First-principles data

Within DFT (PBEsol), Al2Ag3Au3 (P-62m) is found to have a N(E) within ~0.4 eV of EF of 0.217 states/eV per atom. Gallium at the germanium position (site 1 of 3) in Ni3PdSr2Ge4 (C222) (1 in 12) was studied in rev-vdW-DF2, where its N(E) within ~0.4 eV of EF equals 0.596 states/eV per atom. Within DFT (r2SCAN), a neutral Fe vacancy in CaFe2Ni3 (P6/mmm) (36-atom cell) is found to have a N(E) within ~0.4 eV of EF of 0.528 states/eV per atom, a near-EF spin polarization of -49.18 %, a net spin magnetic moment per cell of 41.66 μB and a maximum local spin moment of 3.050 μB. Within DFT (r2SCAN), VHf2TaC4 (R-3m) is found to have a N(E) within ~0.4 eV of EF of 0.321 states/eV per atom. Within DFT (r2SCAN), mercury at the aluminum position (next to 6 Al and 6 Co) in Al5Co2 (P63/mmc) (1 in 20) is found to have a N(E) within ~0.4 eV of EF of 0.330 states/eV per atom. Within BEEF-vdW, tantalum at the niobium position in Fe9Nb2La (C2/m) (1 in 6) is found to have a N(E) within ~0.4 eV of EF of 1.105 states/eV per atom, a near-EF spin polarization of -18.27 %, a net spin magnetic moment per cell of 42.98 μB and a maximum local spin moment of 2.206 μB. A neutral C vacancy (site 5 of 7) in Hf3Nb3TiC7 (Cm) (42-atom cell) was studied in DFT (r2SCAN), where its N(E) within ~0.4 eV of EF equals 0.253 states/eV per atom. Within DFT (r2SCAN), WTa2TiN4 (P3m1) is found to have a N(E) within ~0.4 eV of EF of 0.240 states/eV per atom. Au2YMg2 (I4/mmm) was studied in r2SCAN+SOC, where its N(E) within ~0.4 eV of EF equals 0.502 states/eV per atom. Within DFT (r2SCAN), a neutral native platinum interstitial in PtLa3Si3 (P-1) (28-atom cell) is found to have a N(E) within ~0.4 eV of EF of 0.608 states/eV per atom. A neutral missing silicon atom (site 1 of 2) in Ni2CoRuSi8 (I4/mmm) (24-atom cell) was studied in hybrid DFT (HSE06), where its N(E) within ~0.4 eV of EF equals 0.251 states/eV per atom. Copper at the magnesium position in Ga3Pd2RhMg3 (P-62m) (1 in 9) was studied in DFT (r2SCAN), where its N(E) within ~0.4 eV of EF equals 0.393 states/eV per atom. BaNb7O9 (P4/mmm) was studied in r2SCAN+rVV10, where its N(E) within ~0.4 eV of EF equals 0.248 states/eV per atom. Palladium at the copper position (site 1 of 2) in ordered Cu3In0.5Ga0.5 (P-6m2) (1 in 36) was studied in DFT (PBEsol), where its N(E) within ~0.4 eV of EF equals 0.300 states/eV per atom. Al3Ga3NAs5 (Pm) was studied in r2SCAN-L, where its N(E) within ~0.4 eV of EF equals 0.025 states/eV per atom. A neutral missing lanthanum atom in GaIr4La2As3 (P-4m2) (30-atom cell) was studied in DFT (PBEsol), where its N(E) within ~0.4 eV of EF equals 0.530 states/eV per atom.